Calculated properties

[PET-OMAD-S (machine-learned potential)] GaP6Sb (R3m, rhombohedral): bulk elastic modulus = 53 GPa
[GFN1-xTB (tight binding)] Si4SnGe3 (Fmm2): bulk elastic modulus = 79 GPa
[HSE06@PBE] GeO4Sn (I41md, tetragonal): calculated band-gap energy = 2.46 eV
[PBE+D3(BJ)] ilmenite-type MgO3Si, (0001)-oriented surface, thickness t = 4.6 Å (remark: doubtful: it includes the strain energy of another functional's geometry): specific surface energy = 1.51 J m⁻²
[DFT (PBEsol)] tetragonal PbTiO3 (P4mm), Ga substituting for Pb, 1 in 6: lattice parameter along the a axis = 3.836 Å, c lattice constant = 4.350 Å, avg. dopant–NN distance (8 neighbors) = 2.551 Å, per-atom volume change ΔV/V_0 = 1.654 %
[GW (G0W0 from PBE)] AsBr3Sr3 (Pm-3m, cubic): calculated band-gap energy = 2.65 eV
[PET-OMat-S (machine-learned potential)] HfSSeSn2Te4, sheet: mixing enthalpy ΔH_mix with respect to HfSn2S5Se and HfSn2Te5Se in the same 2D structure = -25.78 meV per atom
[DFT (LDA)] NiSn2Zn (P-3m1, trigonal), (10-10)-oriented surface, thickness t = 3.7 Å: specific surface energy = 0.97 J m⁻²
[HSE06@PBE] α-Ga2O3 (R-3c, rhombohedral), (0001)-oriented surface, thickness t = 4.5 Å: ionization energy = 7.34 eV
[DFT (PBE)] AsCuNa (P63/mmc, hexagonal), neutral Cu_As, supercell size: 24 atoms, reference: pure elements: energy of formation = 1.79 eV
[DFT (PBEsol)] In5P3Sb2 (I-4m2, tetragonal), (100)-oriented surface, thickness t = 6.5 Å: average nearest-neighbor distance = 2.605 Å, distance between the top and bottom atomic planes of the slab = 5.173 Å, minimum atomic pair distance r_min = 2.542 Å
[DFT (PBE)] Hg5S3Te2 (R3m, rhombohedral), (11-20)-oriented surface, thickness t = 6.6 Å: specific surface energy = 0.10 J m⁻²
[DFT (PBE)] AgCdO4V (Pnma, orthorhombic): formation energy = -1.57 eV/atom
[DFT (PBE)] Cr2GeSnTe6, sheet: average nearest-neighbor distance = 2.693 Å, height difference Δz between the highest and lowest atoms = 3.457 Å, lattice parameter along the a axis = 6.984 Å, average distance between Ge and its 4 nearest neighbours = 2.624 Å, average distance between Sn and its 4 nearest neighbours = 2.747 Å
[DFT (r2SCAN)] B2CLuNi2 (I4/mmm, tetragonal), (100)-oriented surface, thickness t = 7.0 Å (remark: doubtful: it includes the strain energy of another functional's geometry): specific surface energy = 2.47 J m⁻²
[PET-MAD-S 1.6 (machine-learned potential)] Al10MoW (P312, trigonal): bulk elastic modulus = 127 GPa
[DFT (PBEsol)] Al6AsP3Sb2 (C2, monoclinic) (remark: doubtful): ε_s = 12.0
[DFT (LDA)] WSTe (R3m), sheet, 2 layers (remark: doubtful): conduction band minimum below the vacuum level = 3.19 eV
[PET-OMat-S (machine-learned potential)] TiNiSi2 (Pmmn), (001) surface, 4.8 Å film: specific surface energy = 0.98 J m⁻²
[DFT (LDA)] As2Ga2InP (P3m1, trigonal), S_As (next to 1 Ga and 3 In), 25% S doping: calculated electronic gap between occupied and empty levels = 0.000 eV
[DFT (r2SCAN)] C5GeSi6 (Pmm2, orthorhombic), In_Si (site 1 of 4), site fraction 1/24: lattice parameter along the a axis = 3.155 Å, unit-cell parameter b = 9.818 Å, c lattice constant = 4.601 Å, avg. dopant–NN distance (4 neighbors) = 2.187 Å, per-atom volume change ΔV/V_0 = 2.172 %
[SevenNet-l3i5 (machine-learned potential)] O6SnSr2Ti (P4mm, tetragonal): formation energy = -2.66 eV/atom
[LAK] Mo2SSeTe2 (P3m1, trigonal), Sb_Mo (next to 6 Te), site fraction 1/8: calculated electronic gap between occupied and empty levels = 0.000 eV
[DFT (PBE)] AsInPt5 (P4/mmm, tetragonal), neutral As_In, supercell size: 28 atoms, reference: pure elements: energy of formation = 1.85 eV